DFT results

Calculations on GB diffusion of Ga in the Σ5 (310)[001] symmetric tilt GB of fcc Rh with GGA-PBEsol (remark: the same calculation in r2SCAN missed its lab check; may depend on the cell's width) yield a migration barrier of the Ga interstitial or interstitialcy (along [001]) of 1.60 eV.